First-principles data

At the PBEsol on HSE06 geometries level, Pd substituting for Ga ($\mathrm{Pd_{Ga}}$) in GaAs (charge 0, spin 3/2, about Td symmetry, nucleus: As with 4 Ga at 2.45 to 2.46 Å, 6.18 Å from the atom with the most spin, mean of 12 alike) (remark: the ground state is unsure; the isotropic part lacks core polarization; in a test radical the isotropic part was over 25% off the all-electron value) shows a ⁷⁵As isotropic hfcc of 13.4 MHz and a ⁷⁵As anisotropic hyperfine constant b (A∥ = a + 2b) of 4.06 MHz.